amorphous HfO<sub>2</sub> after 10.0 per nm² O-to-2 F replacements on the bare surface, recoil ejection of HfF from the surface, outward-normal kick to the whole HfF group incl. shared ligands, 3 Hf-O, 2 Hf-F and 1 F-Hf bonds to the surface, Hf 3.39 Å below the highest atom, 1.19 nm² cell, 0 K, one trajectory, 18.36 eV recoil, departing fragment = kicked atoms plus ligands that stayed on them, minus any that broke away by r2SCAN molecular dynamics (remark: may be off, as the trajectory didn't conserve energy well; a learned potential made the glass) → sphere-integrated spin magnetization of the escaping fragment at 13.82 fs 0.00 μ_B, sphere-integrated spin magnetization of the escaping fragment at 25.42 fs 0.00 μ_B, sphere-integrated spin magnetization of the escaping fragment at 41.31 fs 0.00 μ_B, sphere-integrated spin magnetization of the escaping fragment at 60.59 fs 0.00 μ_B, sphere-integrated spin magnetization of the escaping fragment at 80.94 fs 0.00 μ_B, sphere-integrated spin magnetization of the escaping fragment at 102.47 fs 0.00 μ_B
OH-terminated α-cristobalite SiO<sub>2</sub>(101) bearing 4.9 single Si–OH groups per square nanometer, C atom (in CH5GaN; bonded to 3 H and Ga) of the adsorbed product of the step O-GaMe2* + NH3 → O-GaMe(NH2)* + CH4 (earlier: GaMe3 binds at O-H and loses Me as CH4), adsorbate coverage of 0.61 per nm² by r2SCAN on r2SCAN+rVV10 geometries (remark: the product may have lower forms) → initial-state Bader charge of C (no core hole) -0.37 e, atoms-in-molecules (AIM) charge on C with the core vacancy present and its charge counted -1.21 e, core-hole-induced increase in the adsorbate's Bader electron count (overestimates CT) 0.14